Simulation summary

Compound  Space group  Method  ΔH_f [eV per atom]  expt.
RbTiO(PO4)  Pna21  revPBE  -2.45  -
CdCl2-type NiI₂  R3̄m  BEEF-vdW, with its ensemble's spread  -0.14  formation enthalpy -86 kJ/mol (hexagonal)
NaBH4  P42/nmc  r²SCAN0  -0.39  NaBH4 (Fm-3m): formation enthalpy -188.6 kJ/mol (298 K)
H₄B₂O₄  P2₁/c  LDA  -1.61  H4B2O4 (phase not stated): formation enthalpy -1410 kJ/mol (single crystal, 298.15 K, solution reaction calorimetry)
ZnEu₂BaO₅  Pnma  HSE06  -2.57  -
InPS4  I-4  LDA  -0.39  -
tetragonal YPO₄  -  rev-vdW-DF2  -3.18  -
Pb₂RbBr₅  I4/mcm  PBE  -1.15  -